U2Ni2Sn (space group P4/mbm, no. 127) | r²SCAN | crystal density 12.02 g/cc | energy above the convex hull of competing phases 67 meV/atom | cohesive energy (E_coh) 4.97 eV per atom | Fermi-level density of states 0.80 per eV per atom
Bi16Ni7VO48 (space group C2/m, no. 12) | r2SCAN+U | crystal density 8.30 g/cc | energy above the convex hull of competing phases 36 meV/atom | Fermi-level density of states 0.05 per eV per atom
Rh2SnAs (space group Pmn21, no. 31) | r²SCAN | crystal density 9.80 g/cc | energy above the convex hull of competing phases 48 meV/atom | cohesive energy (E_coh) 4.78 eV per atom | Fermi-level density of states 0.19 per eV per atom
LiCe3S6 (space group Cmc21, no. 36) | r2SCAN+rVV10 | crystal density 4.38 g/cc | energy above the convex hull of competing phases 40 meV/atom | cohesive energy (E_coh) 5.36 eV per atom
BaSrCo2O6 (space group P-6m2, no. 187) | r²SCAN | crystal density 5.87 g/cc | energy above the convex hull of competing phases 16 meV/atom | cohesive energy (E_coh) 5.06 eV per atom | Fermi-level density of states 0.40 per eV per atom
Sc5S7 (space group C2/m, no. 12) | r²SCAN | crystal density 3.22 g/cc | energy above the convex hull of competing phases 51 meV/atom | cohesive energy (E_coh) 5.56 eV per atom | Fermi-level density of states 0.17 per eV per atom
Dy4HgSe2 (space group Cmcm) | r2SCAN+rVV10 | crystal density 9.23 g/cc | energy above the convex hull of competing phases 18 meV/atom | Fermi-level density of states 0.61 per eV per atom
2H-TaSe2 (space group P63/mmc, no. 194) | r2SCAN+rVV10 | crystal density 8.43 g/cc [experiment: density 8.66 g/cm³ (2H)]
ScRh3Si2 (space group Imma) | r²SCAN | crystal density 7.47 g/cc | energy above the convex hull of competing phases 35 meV/atom | cohesive energy (E_coh) 5.95 eV per atom | Fermi-level density of states 0.19 per eV per atom
NaZr3Te6 (space group P-31m, no. 162) | optB86b-vdW | crystal density 5.63 g/cc | energy above the convex hull of competing phases 6 meV/atom | Fermi-level density of states 0.40 per eV per atom
Lu3Si4 (space group Immm, no. 71) | r²SCAN | crystal density 8.00 g/cc | energy above the convex hull of competing phases 16 meV/atom | cohesive energy (E_coh) 5.23 eV per atom | Fermi-level density of states 0.27 per eV per atom
MgCdZn2O4 (space group I-42m, no. 121) | r²SCAN | crystal density 5.39 g/cc | energy above the convex hull of competing phases 72 meV/atom | cohesive energy (E_coh) 3.94 eV per atom
Mg3TaIr4 (space group Im-3m, no. 229) | r²SCAN | crystal density 14.20 g/cc | energy above the convex hull of competing phases 45 meV/atom | cohesive energy (E_coh) 5.77 eV per atom | Fermi-level density of states 0.25 per eV per atom
CoAl2O4 spinel | r²SCAN | crystal density 4.44 g/cc | energy above the convex hull of competing phases -15 meV/atom | cohesive energy (E_coh) 6.04 eV per atom [experiment: density 4.5 g/cm³ (spinel, X-ray density)]
Tl2Mn3F8 (space group C2/m, no. 12) | r2SCAN+U+rVV10 | crystal density 5.37 g/cc | energy above the convex hull of competing phases 77 meV/atom
NiPt4 (space group I4/m, no. 87) | r²SCAN | crystal density 19.16 g/cc | energy above the convex hull of competing phases 33 meV/atom | cohesive energy (E_coh) 5.53 eV per atom | Fermi-level density of states 1.19 per eV per atom
Hf2NbC3 (space group P-3m1, no. 164) | r²SCAN | crystal density 11.17 g/cc | energy above the convex hull of competing phases 0 meV/atom | cohesive energy (E_coh) 7.98 eV per atom | Fermi-level density of states 0.25 per eV per atom
Na2HgSnS4 (space group I-4) | r²SCAN | crystal density 3.80 g/cc | energy above the convex hull of competing phases 36 meV/atom | cohesive energy (E_coh) 3.01 eV per atom
Mg2Si (space group Fm-3m, no. 225) | GGA-PBEsol | crystal density 2.01 g/cc | energy above the convex hull of competing phases -33 meV/atom [experiment: density 1.94 g/cm³ (cubic, 298 K)]
Mg3MoO6 (space group R3, no. 146) | r2SCAN+rVV10 | crystal density 4.25 g/cc | energy above the convex hull of competing phases 30 meV/atom | cohesive energy (E_coh) 5.54 eV per atom
Pd72PtSi23 (space group P1, no. 1) | r²SCAN | crystal density 10.09 g/cc | energy above the convex hull of competing phases 13 meV/atom | cohesive energy (E_coh) 4.82 eV per atom | Fermi-level density of states 0.29 per eV per atom
Sr2Pb (space group Pnma) | r2SCAN+rVV10 | crystal density 5.52 g/cc | energy above the convex hull of competing phases -81 meV/atom | cohesive energy (E_coh) 3.04 eV per atom
Ga7Ru(BF4)8 (space group P1) | r²SCAN | crystal density 3.05 g/cc | energy above the convex hull of competing phases 131 meV/atom | cohesive energy (E_coh) 4.71 eV per atom
PaAl4 (space group Imma, no. 74) | r²SCAN | crystal density 5.97 g/cc | energy above the convex hull of competing phases -1 meV/atom | cohesive energy (E_coh) 4.37 eV per atom | Fermi-level density of states 0.93 per eV per atom
La6Ir3Sn (space group P21/m) | r2SCAN+rVV10 | crystal density 8.46 g/cc | energy above the convex hull of competing phases 35 meV/atom | cohesive energy (E_coh) 5.90 eV per atom | Fermi-level density of states 0.69 per eV per atom
orthorhombic LaLuO3 | r²SCAN | crystal density 8.21 g/cc | energy above the convex hull of competing phases -12 meV/atom | cohesive energy (E_coh) 7.14 eV per atom
CoTaO4 (space group I41md, no. 109), nonmagnetic calculation | r2SCAN+rVV10 | crystal density 8.28 g/cc | cohesive energy (E_coh) 6.46 eV per atom
Ca3ZnO (space group Pm-3m, no. 221) | r²SCAN | crystal density 3.02 g/cc | energy above the convex hull of competing phases 55 meV/atom | cohesive energy (E_coh) 3.45 eV per atom | Fermi-level density of states 0.52 per eV per atom
SrCaI4 (space group Cmmm, no. 65), nonmagnetic calculation | r2SCAN+rVV10 | crystal density 3.93 g/cc | cohesive energy (E_coh) 3.51 eV per atom
Sc11Ga20MoO48 (space group P1, no. 1) | r²SCAN | crystal density 5.34 g/cc | cohesive energy (E_coh) 5.66 eV per atom
Gd3InMo6O24 (space group P1, no. 1) | r²SCAN | crystal density 5.58 g/cc | energy above the convex hull of competing phases 17 meV/atom | cohesive energy (E_coh) 5.94 eV per atom
NiCuZn2 (space group P4/mmm, no. 123) | r²SCAN | crystal density 8.73 g/cc | energy above the convex hull of competing phases 9 meV/atom | cohesive energy (E_coh) 3.05 eV per atom | Fermi-level density of states 0.40 per eV per atom